Compound; Case; Theory; Remark; Result
the reaction Rh(EtCp)(chd)* → Rh(cyclo[C(CHCH3)CHCHCHCH])(chd)* + H* on Rh(211) precovered with 1.1 (EtCp) per nm²; 1.78 nm² cell, chd: 1,3-cyclohexadiene; harmonic transition-state theory on optB88-vdW//rev-vdW-DF2; "the same calculation in rev-vdW-DF2 missed its lab check on clean surfaces' barriers; DFT didn't follow the whole path; may be too fast, as any rise to the separated fragments isn't counted"; log10 of the reactive sticking probability at 300 °C, assuming no blocking by the layer 0.0
dissociation of adsorbed (CH3)2NNH2 into adsorbed CH3N(CH2)NH2 and H on Cl-precovered Ir(111) (7.8 Cl atoms per nm²); slab cell with a surface area of 1.03 nm²; harmonic transition-state theory on rev-vdW-DF2; "this method missed its lab check on clean surfaces' barriers; the search may have missed a lower arrangement of the layer; any barrier to entering the layer is left out; may be too fast, as any rise to the separated fragments isn't counted"; log10 of the reactive sticking probability at 300 °C, assuming no blocking by the layer -1.6
bond-breaking step HCHO* → HCO* + hydrogen adatom on molybdenum (110) with a preadsorbed PF3 density of 3.6 nm⁻²; slab cell with a surface area of 1.12 nm²; harmonic transition-state theory on rev-vdW-DF2; "this method missed its lab check on clean surfaces' barriers; any barrier to entering the layer is left out"; log10 of the reactive sticking probability at 300 °C, assuming no blocking by the layer 0.0
bond-breaking step CH3CH(CH3)OH* → CH3CH(CH2)OH* + hydrogen adatom on ruthenium (0001) with a preadsorbed CH2CHCHCH2 density of 2.0 nm⁻²; slab cell with a surface area of 1.02 nm²; harmonic transition-state theory on RPBE//rev-vdW-DF2; "any barrier to entering the layer is left out; may be too fast, as any rise to the separated fragments isn't counted"; log10 of the reactive sticking probability at 300 °C, assuming no blocking by the layer -15.2
reaction SiH3N(CH3)2* → SiH2N(CH3)2* + H* on Si-terminated tetragonal MoSi2(112) precovered with 8.1 CO per nm²; slab cell with a surface area of 1.24 nm²; harmonic transition-state theory on optB88-vdW//rev-vdW-DF2; "the same calculation in rev-vdW-DF2 missed its lab check on clean surfaces' barriers; the layer has a lower arrangement that the search missed; the surface itself rearranges; counts from the reactant's rearranged layer; the top may be too high, as its layer is in a higher form than the reactant's; may include a further rebuilding of the surface; only an estimate, as no saddle converged; may be too fast, as any rise to the separated fragments isn't counted"; log10 of the reactive sticking probability at 300 °C, assuming no blocking by the layer -8.3
the reaction SiH3N(CH3)2* → SiH2N(CH3)2* + H* on Si-terminated CoSi2(111) precovered with 3.6 CO per nm²; 1.12 nm² cell; harmonic transition-state theory on rev-vdW-DF2; "this method missed its lab check on clean surfaces' barriers; any barrier to entering the layer is left out; may be too fast, as any rise to the separated fragments isn't counted"; log10 of the reactive sticking probability at 300 °C, assuming no blocking by the layer -3.2
the reaction AlCl3* → AlCl2* + Cl* on Al/Ir-terminated IrAl(110) precovered with 15.6 Ir per nm²; 1.02 nm² cell; harmonic transition-state theory on optB88-vdW//rev-vdW-DF2; "the same calculation in rev-vdW-DF2 missed its lab check on clean surfaces' barriers; may be too fast, as any rise to the separated fragments isn't counted"; log10 of the reactive sticking probability at 300 °C 0.0